First-principles data

According to r2SCAN+rVV10, WZrO4 (P2/c, No. 13) has a largest atomic moment of 0.75 μB, a magnetisation of 0.00 T and a lead of parallel spins over the best other order of -6 meV per magnetic atom.
According to r2SCAN meta-GGA, Tm5MgIn3 (P63/mcm) (remark: 4f moments left out; the magnetic order is undecided) has a largest atomic moment of 0.12 μB, a magnetisation of 0.04 T and a size of the spin polarisation at Fermi level of 10 %.
According to r2SCAN+rVV10, SnBa6O2 (C2/m, No. 12) (remark: the magnetic order is undecided) has a largest atomic moment of 0.04 μB, a magnetisation of 0.05 T and a size of the spin polarisation at Fermi level of 1 %.
At the r2SCAN meta-GGA level, GaCu3O6 (Cmmm, No. 65) shows a largest atomic moment of 0.92 μB, a magnetisation of 0.00 T and a lead of parallel spins over the best other order of -56.4 meV per magnetic atom.
At the r2SCANh level, Sc18MnY8N27 (C2/m, No. 12) (remark: the magnetic order is undecided) shows a largest atomic moment of 3.62 μB and a magnetisation of 0.07 T.
According to r2SCAN meta-GGA, Ir2BaO6 (R3, No. 146) has a largest atomic moment of 0.47 μB, a magnetisation of 0.00 T, a size of the spin polarisation at Fermi level of 0.00 % and a lead of parallel spins over the best other order of -19 meV per magnetic atom.
According to r2SCAN meta-GGA, Al3FeY3Si2 (P-62m, No. 189) has a largest atomic moment of 2.17 μB, a magnetisation of 0.00 T, a size of the spin polarisation at Fermi level of 0.00 % and a lead of parallel spins over the best other order of -225 meV per magnetic atom.
According to r2SCAN meta-GGA, Al2MnCr2Mo (P4mm, No. 99) has a largest atomic moment of 2.73 μB, a magnetisation of 0.16 T and a size of the spin polarisation at Fermi level of 61 %.
At the r2SCAN meta-GGA level, VTi15O24 (P1, No. 1) (remark: the magnetic order is undecided) shows a largest atomic moment of 1.76 μB, a magnetisation of 0.05 T and a lead of parallel spins over the best other order of 2 meV per magnetic atom.
According to r2SCAN meta-GGA, Ti3MgLa4O12 (P-1, No. 2) has a largest atomic moment of 0.55 μB, a magnetisation of 0.09 T, a size of the spin polarisation at Fermi level of 100 % and a lead of parallel spins over the best other order of 8 meV per magnetic atom.
According to r2SCAN+rVV10, V3Te2 (I4/mmm) has a largest atomic moment of 1.40 μB, a magnetisation of 0.10 T, a size of the spin polarisation at Fermi level of 5 % and a lead of parallel spins over the best other order of -21 meV per magnetic atom.
According to r2SCAN meta-GGA, MnSb3 (Im-3, No. 204) has a largest atomic moment of 2.63 μB and a magnetisation of 0.23 T.
At the r2SCAN meta-GGA level, NiGd2P2 (P63/mmc, No. 194) (remark: the magnetic order is undecided) shows a largest atomic moment of 7.02 μB, a magnetisation of 1.69 T, a size of the spin polarisation at Fermi level of 40 % and a lead of parallel spins over the best other order of 1 meV per magnetic atom.
According to r2SCAN meta-GGA, ReZrHf14O32 (P1, No. 1) (remark: the magnetic order is undecided) has a largest atomic moment of 0.49 μB, a magnetisation of 0.02 T and a lead of parallel spins over the best other order of 0.0 meV per magnetic atom.
According to r2SCAN meta-GGA, Be3Fe2B (P63/mmc, No. 194) has a largest atomic moment of 2.45 μB, a magnetisation of 1.12 T, a size of the spin polarisation at Fermi level of 14 % and a lead of parallel spins over the best other order of 108 meV per magnetic atom.
According to r2SCAN meta-GGA, Ti3SbH (Pm-3m) has a largest atomic moment of 0.25 μB, a magnetisation of 0.00 T, a size of the spin polarisation at Fermi level of 0.00 % and a lead of parallel spins over the best other order of -6 meV per magnetic atom.